r2SCAN predicts that Cs2KCoC6N6 (space group No. 225) has a heat of formation of -0.27 eV atom⁻¹.

PBEsol gives Cs2InH4F (space group No. 123) a transverse acoustic velocity v_T in polycrystalline form of 1.627 km/s and a θ_D^el of 192.4 K.

AM05 gives ordered Cs0.75K0.25O2 (space group No. 5) a DOS within ~0.4 eV of E_F of 1.268 states/eV per atom.

TM gives delta-Pd2Al3 (-1% axial strain in the [1-100] direction) a calculated VBM–CBM gap of 0.00 eV.

r2SCAN gives Cu3MnO4 (space group No. 65) an atomic volume of 10.0 Å³ per atom.

evGW@r²SCAN gives KAgHgS2 (space group C2/m) (+3% biaxial strain in the (010) plane) a calculated lowest direct bandgap of 1.099 eV.

PBEsol gives wurtzite ZnTe (+1% axial strain in the [11-20] direction) an effective mass of electrons of 0.09 m0. In experiments on unstrained ZnTe (F-43m), the electron mass is 0.12 m_e (average weighted mass).

PBEsol gives Pb3SnSSe3 (space group Cm) a unit-cell parameter a of 14.11 Å, a unit-cell parameter b of 4.252 Å, a cell length c of 7.368 Å, a mass density of 7.704 g cm⁻³, a mean nearest-neighbour (NN) spacing of 2.962 Å and a lattice angle β of the conventional cell of 100.0 deg.